Computed values

Al₇TiW₁₂O₄₈ [P1, triclinic] was studied in r²SCAN, where its cell volume per atom equals 15.6 Å³/atom.
Within r²SCAN, Zr3SnO8 [I-42m] is found to have a cell volume per atom of 11.4 Å³/atom.
Within r2SCAN+rVV10, LiZnCl₃ [Cmc2₁, orthorhombic] is found to have a cell volume per atom of 21.3 Å³/atom.
LiTi₆₃ [Fmm2, orthorhombic] was studied in r²SCAN, where its cell volume per atom equals 17.3 Å³/atom.